formula & symmetry & method & remark & bulk over shear modulus & longitudinal sound speed [km/s] & transverse sound speed [km/s] & mean sound speed [km/s] & Debye temperature [K] & minimum lattice thermal conductivity [W/(m K)] \\
\hline
BaAg(SeO$_4$)$_2$ & P$\bar{1}$ & r²SCAN & - & 2.22 & 3.87 & 2.05 & 2.30 & 279 & 0.74 \\
YOsB$_4$ & Pbam & r²SCAN & metallic, and in good metals electrons carry most of the heat & 1.26 & 7.58 & 4.71 & 5.19 & 712 & 2.0 \\
HfGaSi & Cmcm & r²SCAN & metallic, and in good metals electrons carry most of the heat & 1.47 & 5.16 & 3.08 & 3.41 & 396 & 0.96 \\
Ta$_2$Cr$_3$Cu & P6$_3$/mmc & r²SCAN & metallic, and in good metals electrons carry most of the heat & 2.35 & 5.06 & 2.63 & 2.95 & 368 & 1.0 \\